Formula  Symmetry  Functional  Overall share of the valence edge's spins on one axis in HSE06 [%]  Spin splitting at the conduction edge in HSE06 [meV]  Linear coefficient of the conduction edge's spin splitting in HSE06 [eV Å]  Share of Rashba's pattern in the conduction edge's spins in HSE06 [%]  Valley splitting of the valence edge in HSE06 [meV]  Excess of the least direct gap over the band gap with spin-orbit coupling in HSE06 [eV]
orthorhombic ZnAlAsTe  Pmn21  HSE06 with spin-orbit coupling  100  0.000  0.00  0.00  0.000  0.00